DFT results

HSE06 predicts that ordered InAs₀.₂₅Sb₀.₇₅ (space group R3m) has a ΔE_f of -0.2 eV per atom.
PBEsol predicts that CsSr2O6I (space group R3) has a ΔE_f of -1.8 eV per atom.
rVV10 predicts that ScSbS₂F₂ (space group Pmn2₁) has a ΔE_f of -2.1 eV per atom.
r²SCAN+SOC predicts that Hg₄SnSe₅ (space group I4̄) has a ΔE_f of -0.2 eV per atom.
PET-OMat-S (machine-learned potential) predicts that TiLi₂K₂Se₄ (space group C2/m) has a ΔE_f of -1.2 eV per atom.
SevenNet-0 (machine-learned potential) predicts that AlNi₂Nb (space group P4/mmm) has a ΔE_f of -0.4 eV per atom.
TM predicts that MoWTaSi₆ (space group Fmm2) has a ΔE_f of -0.6 eV per atom.
PBEsol gives MnLaGe (space group P4/nmm) a ΔE_f of -0.5 eV per atom.
r2SCAN gives Hf₃C₂ (space group R3̄m) a ΔE_f of -0.9 eV per atom.
r²SCAN+SOC predicts that Ga3BAsSb2P (space group Pm) has a ΔE_f of -0.1 eV per atom.
PET-OMat-S (machine-learned potential) predicts that In₂AlAs₂Bi (space group Cm) has a ΔE_f of -0.2 eV per atom.
PBEsol gives InAg₄Y (space group F4̄3m) a ΔE_f of -0.3 eV per atom.